- HfZr2TiCu2 (space group P4mm): DFT-r2SCAN states at the Fermi level per eV per atom of its element (Hf 5d) 0.38, states at the Fermi level per eV per atom of its element (Zr 4d) 0.60, states at the Fermi level per eV per atom of its element (Ti 3d) 0.62, states at the Fermi level per eV per atom of its element (Cu 3d) 0.069
- La3YMg (space group C2/m): DFT-r2SCAN site moments (Y) 0.13 μB
- Ca2CoZnN (space group P4/mmm): DFT-r2SCAN plasma frequency 3.50 eV, rms Fermi velocity 4.03 ×10⁵ m/s, resistivity times mean free path 17.0 ×10⁻¹⁶ Ω m², lowest plasma frequency 3.47 eV, highest plasma frequency 3.51 eV, resistivity times mean free path along best axis 16.2 ×10⁻¹⁶ Ω m²
- calcium peroxide (space group C2/c): DFT-r2SCAN hole mass (at 12° from a) 0.85 m_e, hole mass (at 12° from the normal to the ab plane) 2.0 m_e, hole mass (along b) 3.4 m_e
- hexagonal strontium aluminate (space group P63): DFT-r2SCAN elastic constant (C11) 164 GPa, elastic constant (C12) 78.2 GPa, elastic constant (C13) 46.6 GPa, elastic constant (C33) 135 GPa, elastic constant (C44) 46.6 GPa
- Mn3AlC2 (space group P63/mmc): DFT-r2SCAN unscreened plasma energy of free electrons 2.91 eV, least unscreened plasma energy over polarisations 0.78 eV, lowest plasmon 12.77 eV, sunlight absorbed by an opaque piece 48 %, daylight through a 10 nm film 20 %, width of hyperbolic range 0.07 eV
- Zr4In2N (space group I41/amd): DFT-r2SCAN quadrupole coupling size (N) 1.22 MHz, highest NQR line (N) 0.913 MHz
- GdTeCl (space group P4/nmm): r²SCAN+rVV10 electrons per atom (filled shells, Gd 5d) 1.8, electrons per atom (filled shells, Gd 4f) 7.1, band centre from the valence band top (filled shells, Gd 4f) -5.62 eV, electrons per atom (filled shells, Te 5s) 1.7, band centre from the valence band top (filled shells, Te 5s) -10.44 eV, electrons per atom (filled shells, Te 5p) 4.5